Simulation summary

With HSE06, we obtain for a defect pair of carbon on the oxygen site and zirconium on the hafnium site in o-HfO2 (Pca21) (charge +1, spin 1/2, on the O site with 4 Hf at a mean 2.18 Å, about C1 symmetry, nucleus: O with 1 C at 1.43 Å, 3 Hf at 2.13 to 2.74 Å and 1 Zr at 2.18 Å, 1.43 Å from the atom with the most spin) (remark: the electron may be partly the host's own) a smallest-magnitude principal value of the ¹⁷O hyperfine tensor of 5.45 MHz, an intermediate-magnitude principal value of the ¹⁷O hyperfine tensor of 7.53 MHz, a largest-magnitude principal value of the ¹⁷O hyperfine tensor of -49.0 MHz and an A_iso^core(¹⁷O) of 14.2 MHz.

With HSE06, we obtain for a defect pair of germanium on the aluminum site and germanium on the aluminum site in alpha-Al2O3 (R-3c) (charge +1, spin 1/2, about C3 symmetry, nucleus: O with 4 Al at 1.85 to 1.97 Å, 4.19 Å from the atom with the most spin, mean of 3 alike) (remark: this charge is never the stable one) a smallest-magnitude principal value of the ¹⁷O hyperfine tensor of -3.50 MHz, an intermediate-magnitude principal value of the ¹⁷O hyperfine tensor of -3.55 MHz, a largest-magnitude principal value of the ¹⁷O hyperfine tensor of -5.30 MHz and an A_iso^core(¹⁷O) of 0.32 MHz.